First-principles data

bare W(110) versus amorphous Si₃N₄ with 4.3 NH₂ and 4.3 NH per nm², initial uptake of HfCl4 after the inhibitor 1,3-dimethylimidazol-2-ylidene (100 Pa; a layer with a one-molecule gap in each cell wherever it stays), precursor at 10 Pa by transition-state theory on optB88-vdW//r²SCAN+rVV10 (no better than guessing on published processes) (remark: r2SCAN+rVV10 missed its lab check on sticking probabilities; first steps on ideal surfaces, not a film's selectivity; one patch of a glass that a learned potential made; the slab has a lower form; this approach missed its lab check on selectivity; uptake on Si3N4 may be too high; uptake on W(110) may be too high) -> log10 of the uptake rate on W(110) over that on Si3N4 (150 °C) 0.0, log10 of the uptake rate on W(110) over that on Si3N4 (250 °C) 0.0, log10 of the uptake rate on W(110) over that on Si3N4 (350 °C) -0.5